First-principles data

orthorhombic In2Al2P3As (#25)
functional: MACE-MPA-0 (machine-learned potential)
E_form: -0.4 eV per atom

monoclinic yttrium scandium indium nitride (YSc2InN4) (#12)
functional: DFT (LDA)
V/N: 12 Å3/atom

triclinic YScGeSiO7 (#1)
functional: DFT (PBEsol)
bulk elastic modulus: 136 GPa

HfZrO4 (P-4m2), neutral Hf vacancy, 24-atom cell, from the pure elements
functional: MACE-MPA-0+D3(BJ) (machine-learned potential)
defect formation energy: 16.5 eV

monoclinic In4AlGaP3As3 (#8)
functional: DFT (PBE)
E_form: -0.3 eV per atom

monoclinic hafnium zirconium tantalum selenide (Hf2ZrTaSe8) (#12), nanosheet, 2-layer
functional: rev-vdW-DF2
density of electronic states g(E) within roughly 0.2 eV on either side of the Fermi level: 0.295 states/eV per atom

rhombohedral Sb (R-3m), (0001) surface, 7.4 Å film
functional: DFT (LDA)
remark: doubtful: it includes the strain energy of another functional's geometry
surface formation energy: 0.3 J m⁻²

orthorhombic GeSi3O8 (#47), In replacing Si (site 2 of 3), substituted fraction x = 1/12
functional: DFT (PBEsol)
remark: doubtful
substitution energy: 6.5 eV

TiMo3S4Te4 (P3m1), neutral Te-on-S antisite (site 1 of 4), 36-atom cell
functional: PBE+D3(BJ)
density of electronic states g(E) within roughly 0.4 eV on either side of the Fermi level: 0.373 states/eV per atom

trigonal HfPt3Se4Te4 (#156), nanosheet, 2-layer
functional: rev-vdW-DF2
remark: doubtful: the gap is so narrow that the bands may be crossed or inverted
theoretical lowest direct bandgap: 0.325 eV

rhombohedral lithium aluminum tin oxide (LiAlSn2O6) (#146), neutral Li antisite on the Sn site (site 1 of 2), 40-atom host supercell
functional: DFT (PBEsol)
theoretical widest DOS gap near the Fermi level E_F: 2.652 eV
theoretical highest occupied to lowest unoccupied eigenvalue gap: 0.000 eV

monoclinic SiGe5N8 (#6), neutral Ge vacancy (site 1 of 5), 28-atom host supercell
functional: DFT (PBE)
net μ_spin per cell: 4 μB
largest local magnetic moment (spin contribution): 0.329 μB

tetragonal titanium tin oxide (TiSnO4) (#119)
functional: DFT (PBE)
Hill shear modulus: 45.57 GPa
Hill-averaged Young's modulus: 125.2 GPa
mixing enthalpy with respect to I41/amd SnO2 and I41/amd TiO2: 36.51 meV atom⁻¹
Voigt-Reuss-Hill Poisson ratio ν_VRH: 0.373
longitudinal sound velocity v_l (polycrystalline): 6.784 km/s
transverse wave speed c_T in a polycrystalline solid: 3.051 km/s

Nb3Ga2 (P4/mbm)
functional: rSCAN
density of electronic states g(E) within roughly 0.4 eV on either side of the Fermi level: 0.396 states/eV per atom

cubic zinc cadmium oxide (ZnCd3O4) (#215)
functional: SevenNet-0 (machine-learned potential)
bulk elastic modulus: 102 GPa

monoclinic indium gallium telluride (InGaTe2) (#6), nanosheet, 1-layer
functional: PET-OMAD-S+D3(BJ) (machine-learned potential)
cleavage energy: 0.5 J m⁻²